Calculations on the Mo adatom on Si-terminated C11b MoSi2(101) (ideal cut, lowest-energy termination) with PBEsol + transition-state theory with r2SCAN vibrations (remark: the same calculation in r2SCAN missed its lab check on pure metals' adatoms; a lower path may exist; this ideal face wouldn't be stable in equilibrium) yield a log10 of the defect's own diffusion coefficient in cm²/s at 300 °C (across [010]) of -16.1.
Calculations on a vacant P site in zincblende gallium(III) phosphide in F-43m, cubic (total spin moment of 0 μB in the +3 charge state and 1 μB in the +2 charge state) with hybrid DFT (HSE06) (remark: one charge is never the lowest (negative U)) yield a mass-weighted displacement ΔQ between the charge states (+3/+2) of 4.43 amu^½ Å and a largest displacement of an atom between the charge states (+3/+2) of 0.26 Å.